Task: estimate the r²SCAN+U result for ScAlZrO5 (Pbam) (no spin).
Answer: ρ_calc 4.55 g/cm^3

Task: estimate the DFT-r2SCAN result for MgV6O15 (Cm, no. 8).
Answer: ρ_calc 3.55 g/cm^3, decomposition energy ΔEd (compound minus competing phases) 52 meV atom⁻¹, atomisation energy per atom 5.84 eV/atom and DOS at EF 0.13 per eV per atom